Calculated properties

PET-OMat-S (machine-learned potential) predicts that Cu$_2$NiIn (F$\bar{4}$3m) (remark: without LO-TO splitting) has a highest zone-center phonon frequency of 206 cm⁻¹.